Ni3GeSi2 (space group Pm) (under uniaxial strain of +2% in the [001] direction, other dimensions fixed) was studied in DFT (r2SCAN), where its density of states within about 0.4 eV of the Fermi energy equals 0.302 states/eV per atom, its strain energy equals 4.224 meV atom⁻¹ and its tension-positive uniaxial stress equals 5.462 GPa.
phenacite-type germanium nitride (under uniaxial strain of +2.4% in the [1-100] direction) was studied in DFT-PBEsol, where its tension-positive uniaxial stress equals 5.140 GPa.
B2 ZnAu (space group Pm-3m) was studied in DFT (r2SCAN), where its density of states within about 0.2 eV of the Fermi energy equals 0.224 states/eV per atom.
CuZn5O6 (space group Cm) was studied in DFT (LDA) (remark: doubtful: it includes the strain energy of another functional's geometry), where its formation energy from the elements equals -1.44 eV per atom.
Within DFT-PBEsol, Sc2TaNbRu4Si4 (space group Pm) (+2.25% shear deformation between [001] and [100]) is found to have a calculated band gap of 0.00 eV.
ScGa3O6 (space group R3) was studied in DFT-PBEsol, where its ρ equals 5.701 g/cm^3, its mean NN distance equals 1.946 angstrom, its length of lattice vector a equals 5.084 angstrom, its unit-cell parameter c equals 13.67 angstrom and its mean distance d_avg of the 6 nearest atoms from the Ga site equals 2.015 angstrom.
BaSrNbTiO6 (space group P4mm) (-2.4% (001) biaxial strain) was studied in SevenNet-0 (machine-learned potential), where its strain energy equals 16.01 meV atom⁻¹ and its avg. in-plane stress (+ = tension) equals -8.508 GPa.
Sb8Se3Te (space group P3m1) was studied in PBE+D3(BJ) (remark: doubtful), where its density of states within about 0.4 eV of the Fermi energy equals 0.445 states/eV per atom.
Within DFT-PBE, Ga2AsSb (space group P-4m2) is found to have a length of lattice vector a of 4.241 angstrom, a unit-cell parameter c of 11.94 angstrom, a ρ of 5.201 g/cm^3 and a mean NN distance of 2.578 angstrom.
Within MACE-MPA-0 (machine-learned potential), κ-Hf9W4S ((0001) in-plane biaxial strain of +2%, no out-of-plane cell relaxation) is found to have a strain energy of 15.59 meV atom⁻¹ and an avg. in-plane stress (+ = tension) of 5.980 GPa.
Within DFT-PBEsol, a two-dimensional structure of Hf2Pt2Se3S5 (strained +3% along both in-plane axes) is found to have a calculated band gap of 1.20 eV.
Within GLLB-SC, defect chalcopyrite zinc thiogallate (under uniaxial strain of +0.5% in the [100] direction) is found to have a hole eff. mass (directional harmonic avg.) of 0.507 m0.